Simulation summary

[r²SCAN molecular dynamics] fluorinated anatase TiO2(001), with 4.7 terminal F per nm², recoil ejection of TiF from the surface, kick along the outward normal to the group TiF as a whole, which has 4 Ti-O bonds to the surface and whose Ti lies 1.45 Å below the highest atom, 1.28 nm² cell at 0 K, one trajectory after a recoil of 15.42 eV, the departing fragment being the kicked atoms with any ligands that hung on them, less any that have broken away: normal kinetic energy of the departing fragment at 8.05 fs = 13.94 eV, normal kinetic energy of the departing fragment at 16.15 fs = 11.33 eV, normal kinetic energy of the departing fragment at 26 fs = 7.99 eV, normal kinetic energy of the departing fragment at 37.24 fs = 4.85 eV, normal kinetic energy of the departing fragment at 53.52 fs = 2.69 eV, normal kinetic energy of the departing fragment at 74.21 fs = 1.70 eV
[r²SCAN molecular dynamics] hydroxylated monoclinic HfO2(-111) surface carrying 2.3 terminal and 2.3 bridging OH per nm², modified by F substitution of OH at 3.1 per nm², recoil ejection of HfF2 from the surface, collective outward surface-normal recoil of 17.37 eV on HfF2 with its co-shared ligands, 5 Hf-O and 1 F-Hf substrate bonds, Hf 1.85 Å below the highest atom, 1.31 nm² cell, 0 K, one trajectory, ejecta = kicked atoms and ligands that came along, less those that separated (remark: may be off, as the trajectory didn't conserve energy well): normal kinetic energy of the departing fragment at 155.8 fs = 1.49 eV, normal kinetic energy of the departing fragment at 205.3 fs = 0.88 eV, normal kinetic energy of the departing fragment at 263.8 fs = 0.71 eV
[r²SCAN molecular dynamics] Si0.5Ge0.5(100)-(2×1) with one H on each dimer atom, then O added at 13.1 per nm², recoil ejection of SiO2(OH)2 from the surface, kick along the outward normal to the group SiO2(OH)2 as a whole with ligands that it shared with its neighbours, which has 1 O-Ge and 1 O-Si bonds to the surface and whose Si lies 1.80 Å below the highest atom, 1.22 nm² cell at 0 K, one trajectory after a recoil of 12.43 eV, the departing fragment being the kicked atoms with any ligands that hung on them, less any that have broken away (remark: may be off, as the trajectory didn't conserve energy well): normal kinetic energy of the departing fragment at 184.32 fs = 0.28 eV
[r²SCAN molecular dynamics] (-111) facet of monoclinic ZrO2, bare before replacement of O by 2 F at 3.0 nm⁻², recoil ejection of Zr from the surface, kick along the outward normal to the Zr atom, which has 4 Zr-O and 3 Zr-F bonds to the surface and lies 1.76 Å below the highest atom, 1.33 nm² cell at 0 K, one trajectory after a recoil of 20.15 eV, the departing fragment being the kicked atoms with any ligands that hung on them, less any that have broken away: normal kinetic energy of the departing fragment at 118.5 fs = 0.85 eV, normal kinetic energy of the departing fragment at 158.9 fs = 1.26 eV, normal kinetic energy of the departing fragment at 193.16 fs = 1.35 eV
[r²SCAN molecular dynamics] initially adsorbate-free Mo(110) slab with N added at an areal density of 1.2 nm⁻², recoil ejection of MoN from the surface, outward-normal kick to the whole MoN group incl. shared ligands, 10 Mo-Mo and 3 N-Mo bonds to the surface, Mo 1.10 Å below the highest atom, 0.84 nm² cell, 0 K, single trajectory at 9.319 eV recoil, departing fragment = kicked atoms plus ligands still attached, minus any that broke away: normal kinetic energy of the departing fragment at 147.86 fs = 0.98 eV, normal kinetic energy of the departing fragment at 201.01 fs = 0.44 eV, normal kinetic energy of the departing fragment at 228.41 fs = 0.31 eV
[r²SCAN molecular dynamics] α-Al2O3 (0001) surface after substituting 2 F for O at 5.1 per square nanometre, starting from the bare surface, recoil ejection of AlF from the surface, centre-of-mass kick of 7.644 eV on AlF along the outward normal, anchored by 2 Al-O and 2 Al-F bonds, Al 1.15 Å under the highest atom, 1.37 nm² cell, 0 K, one trajectory, fragment defined as the kicked atoms plus attached ligands, excluding any that came off (remark: may be off, as the trajectory didn't conserve energy well): normal kinetic energy of the departing fragment at 9.29 fs = 6.17 eV, normal kinetic energy of the departing fragment at 21.17 fs = 3.64 eV, normal kinetic energy of the departing fragment at 35.74 fs = 1.58 eV, normal kinetic energy of the departing fragment at 63.8 fs = 0.67 eV, normal kinetic energy of the departing fragment at 102.75 fs = 0.25 eV, normal kinetic energy of the departing fragment at 141.75 fs = 0.13 eV
[r²SCAN molecular dynamics] α-cristobalite SiO2(101) bearing 4.9 Si–H bonds per nm², recoil ejection of Si from the surface, kick along the outward normal to the Si atom, which has 4 Si-O bonds to the surface and lies 2.36 Å below the highest atom, 1.63 nm² cell at 0 K, one trajectory after a recoil of 30.41 eV, the departing fragment being the kicked atoms with any ligands that hung on them, less any that have broken away: normal kinetic energy of the departing fragment at 3.82 fs = 25.85 eV, normal kinetic energy of the departing fragment at 8.07 fs = 20.43 eV, normal kinetic energy of the departing fragment at 11.82 fs = 18.31 eV, normal kinetic energy of the departing fragment at 16.7 fs = 14.16 eV, normal kinetic energy of the departing fragment at 22.28 fs = 10.71 eV, normal kinetic energy of the departing fragment at 28.88 fs = 7.34 eV
[r²SCAN molecular dynamics] initially adsorbate-free Al(110) slab with O added at an areal density of 2.2 nm⁻², recoil ejection of AlO from the surface, recoil of 8.59 eV along the outward normal given to the entire AlO group with the ligands it shares with neighbours, 6 Al–Al, 1 Al–O and 2 O–Al bonds to the surface, Al 1.29 Å beneath the top atom, cell area 0.90 nm², 0 K, one trajectory, leaving fragment counted as the kicked atoms and ligands that stayed on, excluding any that detached: normal kinetic energy of the departing fragment at 108.7 fs = 0.04 eV, normal kinetic energy of the departing fragment at 147.5 fs = 0.43 eV, normal kinetic energy of the departing fragment at 150.5 fs = 0.42 eV, normal kinetic energy of the departing fragment at 153.5 fs = 0.40 eV, normal kinetic energy of the departing fragment at 156.5 fs = 0.39 eV